AuAgF6 (R-3) / WC (remark: doubtful: it relaxed to a cell whose proportions differ from the given one's by over 8%) / lowest optical phonon frequency at Γ (imaginary shown as negative) 89.63 cm⁻¹
MgCdC2N4 (R-3m), 2 + 2 superlattice / hybrid DFT (HSE06) / computed band gap 3.96 eV
HfW2NbSi4 (Pmm2) / PET-OMat-S (machine-learned potential) (remark: without LO-TO splitting) / highest optical phonon frequency at Γ 404 cm⁻¹
TiWZr (Imma) / PET-OMat-S (machine-learned potential) (remark: without LO-TO splitting) / highest optical phonon frequency at Γ 308 cm⁻¹